First-principles data

cobalt chloride, two-dimensional structure | r2SCAN meta-GGA | CBM depth below vacuum 5.42 eV
zirconium nitride bromide, two-dimensional structure, ε_biax = -2% in plane | DFT (PBEsol) | CBM depth below vacuum 4.24 eV